Q: What does r2SCAN on r2SCAN+rVV10 geometries give for a surface O atom (bonded to 3 Hf; 3.9 Å below the adsorbate-free surface's top heavy atom) beside intact adsorbed ZrCp(NMe2)3 on OH-terminated amorphous HfO₂ (6.7 OH nm⁻²) (adsorbate coverage of 0.84 per nm²) (remark: one small patch, and a learned potential made the glass; a bond of the surface opens)?
A: The Bader charge of O (ground state) is -1.27 e and the Bader charge of O (with the core hole, counting its charge) is -0.78 e.